DFT results

[r2SCAN+rVV10] clean W(110), surface W atom (bonded to H and 10 W; level with the adsorbate-free surface's top heavy atom; one of 3 alike) beside reacted Ta(NMe2)5 (split into C8H24N4Ta (on W) and C2H6N (on W)), coverage = 0.88/nm2 (remark: other products may be lower): interatomic distance between bonded W and H atoms = 2.21 Å, shortest W–W bond = 2.66 Å, longest W-W bond distance = 3.17 Å